{"compound": "LuH₂I", "space_group": "R-3m", "method": "DFT-LDA", "direction-averaged hole mass m_h (harmonic mean) [m_0]": 0.229}
{"compound": "La₃LuS₄F₄", "space_group": "Imm2", "method": "DFT (PBEsol)", "direction-averaged hole mass m_h (harmonic mean) [m_0]": 0.498, "Voigt–Reuss–Hill shear modulus [GPa]": 43.13, "polycrystalline Young's modulus (Hill) [GPa]": 112.7, "highest phonon frequency at q = 0 for the cell used in the calculation [cm-1]": 393.9, "ΔE_mix vs. P63/mmc LaSF and P63/mmc LuSF [meV/atom]": 19.52, "polycrystalline Poisson's ratio ν (Hill average)": 0.307}
{"compound": "NaAg₂Cl₃", "space_group": "I4/mmm", "method": "DFT-LDA", "direction-averaged hole mass m_h (harmonic mean) [m_0]": 0.637}
{"compound": "PtSn₂S₅Se", "space_group": "P3m1", "method": "r2SCAN+D3(BJ)", "direction-averaged hole mass m_h (harmonic mean) [m_0]": 1.547, "Voigt–Reuss–Hill shear modulus [GPa]": 24.45, "polycrystalline Young's modulus (Hill) [GPa]": 60.72, "single-crystal elastic constant C11 [GPa]": 148.6, "single-crystal elastic constant C12 [GPa]": 41.47}
{"compound": "TiSnS2Se2", "space_group": "P-3m1", "method": "r2SCAN+D3(BJ)", "remark": "doubtful: the gap is so narrow that the bands may be inverted", "direction-averaged hole mass m_h (harmonic mean) [m_0]": 0.511}
{"compound": "LaBiSc₂O₆", "space_group": "Imm2", "method": "TASK", "remark": "doubtful", "direction-averaged hole mass m_h (harmonic mean) [m_0]": 3.191}
{"compound": "KICl₂ (potassium dichloroiodate(I))", "space_group": "P6₃/mmc", "method": "r2SCAN meta-GGA", "direction-averaged hole mass m_h (harmonic mean) [m_0]": 1.929}
{"compound": "HfZr2Se3S3", "space_group": "P1", "method": "r2SCAN+D3(BJ)", "direction-averaged hole mass m_h (harmonic mean) [m_0]": 0.656, "highest phonon frequency at q = 0 for the cell used in the calculation [cm-1]": 308.9, "ΔE_mix vs. P-31m HfZr₂Se₆ and P-31m HfZr₂S₆ [meV/atom]": 2.080}
{"compound": "Be2SnSiP4", "space_group": "I-4", "method": "GLLB-SC", "direction-averaged hole mass m_h (harmonic mean) [m_0]": 0.290}
{"compound": "B₄PN₃", "space_group": "Imm2", "method": "HSE06 hybrid DFT", "direction-averaged hole mass m_h (harmonic mean) [m_0]": 0.757}
{"compound": "O3-NaScO₂", "method": "DFT (PBEsol)", "direction-averaged hole mass m_h (harmonic mean) [m_0]": 0.965, "Voigt–Reuss–Hill shear modulus [GPa]": 75.35, "polycrystalline Young's modulus (Hill) [GPa]": 184.3, "single-crystal elastic constant C11 [GPa]": 276.0, "single-crystal elastic constant C12 [GPa]": 70.00}
{"compound": "Zn₇Se₂S₄Te", "space_group": "Cm", "method": "DFT (PBEsol)", "direction-averaged hole mass m_h (harmonic mean) [m_0]": 0.343, "Voigt–Reuss–Hill shear modulus [GPa]": 31.00, "polycrystalline Young's modulus (Hill) [GPa]": 80.92, "highest phonon frequency at q = 0 for the cell used in the calculation [cm-1]": 323.9, "ΔE_mix vs. Imm2 Zn₇Se₆Te and Imm2 Zn₇S₆Te [meV/atom]": 5.077, "polycrystalline Poisson's ratio ν (Hill average)": 0.305}
{"compound": "Li₂SnPbBr₆", "space_group": "Pm", "method": "GAM", "direction-averaged hole mass m_h (harmonic mean) [m_0]": 2.195}
{"compound": "Rb₂MgO₂", "space_group": "Ibam", "method": "r2SCAN meta-GGA", "direction-averaged hole mass m_h (harmonic mean) [m_0]": 2.155}
{"compound": "BaTiN₂", "space_group": "P4/nmm", "method": "optPBE-vdW", "remark": "doubtful", "direction-averaged hole mass m_h (harmonic mean) [m_0]": 0.819}
{"compound": "Al₂SSe₂", "space_group": "Cm", "method": "DFT (PBEsol)", "direction-averaged hole mass m_h (harmonic mean) [m_0]": 0.798, "Voigt–Reuss–Hill shear modulus [GPa]": 20.07, "polycrystalline Young's modulus (Hill) [GPa]": 49.81, "polycrystalline Poisson's ratio ν (Hill average)": 0.241, "polycrystalline longitudinal sound velocity [km/s]": 4.120}
{"compound": "CsYCdBr₆", "space_group": "P312", "method": "HSE06 hybrid DFT", "remark": "doubtful", "direction-averaged hole mass m_h (harmonic mean) [m_0]": 5.024}
{"compound": "Sr₂GaPO₆", "space_group": "Fm-3m", "method": "r2SCAN meta-GGA", "remark": "doubtful", "direction-averaged hole mass m_h (harmonic mean) [m_0]": 1.007}
{"compound": "Rb2AuCl", "space_group": "R-3m", "method": "r2SCAN meta-GGA", "direction-averaged hole mass m_h (harmonic mean) [m_0]": 2.795}
{"compound": "Ag₄Au₂TaNbS₈", "space_group": "P-4m2", "method": "r2SCAN meta-GGA", "direction-averaged hole mass m_h (harmonic mean) [m_0]": 0.670, "highest phonon frequency at q = 0 for the cell used in the calculation [cm-1]": 393.7, "ΔE_mix vs. P-4m2 Ag₆TaNbS₈ and P-4m2 Au₆TaNbS₈ [meV/atom]": -0.191}
{"compound": "K₂InBiBr₆", "space_group": "R3", "method": "MVS", "direction-averaged hole mass m_h (harmonic mean) [m_0]": 0.371}
{"compound": "KLiTlTaSe₄", "space_group": "I222", "method": "r2SCAN meta-GGA", "direction-averaged hole mass m_h (harmonic mean) [m_0]": 1.079}
{"compound": "BiSb₃Se₄Te₂", "space_group": "R3m", "method": "rVV10", "remark": "doubtful: the gap is so narrow that the bands may be inverted", "direction-averaged hole mass m_h (harmonic mean) [m_0]": 0.133}
{"compound": "SrPdF₆", "space_group": "Fm-3m", "method": "mBEEF", "remark": "doubtful", "direction-averaged hole mass m_h (harmonic mean) [m_0]": 5.707}
{"compound": "Na₆OTe₂", "space_group": "P-3m1", "method": "r2SCAN meta-GGA", "remark": "doubtful", "direction-averaged hole mass m_h (harmonic mean) [m_0]": 1.063}
{"compound": "MgMoO4", "space_group": "Cmcm", "method": "DFT (PBEsol)", "direction-averaged hole mass m_h (harmonic mean) [m_0]": 1.372, "Voigt–Reuss–Hill shear modulus [GPa]": 40.29, "polycrystalline Young's modulus (Hill) [GPa]": 98.84, "polycrystalline Poisson's ratio ν (Hill average)": 0.227, "polycrystalline longitudinal sound velocity [km/s]": 5.418}
{"compound": "K₂P₂SO₅", "space_group": "Imm2", "method": "mTASK", "direction-averaged hole mass m_h (harmonic mean) [m_0]": 4.788}
{"compound": "MgPb₂Zn₂Se₅", "space_group": "I-4m2", "method": "vdW-DF3-opt2", "remark": "doubtful", "direction-averaged hole mass m_h (harmonic mean) [m_0]": 0.729}
{"compound": "Cs₂MgI₄", "space_group": "I4/mmm", "method": "r2SCAN meta-GGA", "remark": "doubtful: two programs disagree under PBEsol", "direction-averaged hole mass m_h (harmonic mean) [m_0]": 0.936}
{"compound": "Ag₂HgI₄ (silver tetraiodomercurate(II))", "space_group": "P-42m", "method": "r2SCAN meta-GGA", "direction-averaged hole mass m_h (harmonic mean) [m_0]": 0.520}
{"compound": "NaIn3P2Te2", "space_group": "P-4m2", "method": "GAM", "remark": "doubtful: the gap is so narrow that the bands may be inverted", "direction-averaged hole mass m_h (harmonic mean) [m_0]": 0.891}
{"compound": "BeAg₂I₃Br", "space_group": "Cm", "method": "rSCAN", "remark": "doubtful", "direction-averaged hole mass m_h (harmonic mean) [m_0]": 0.725}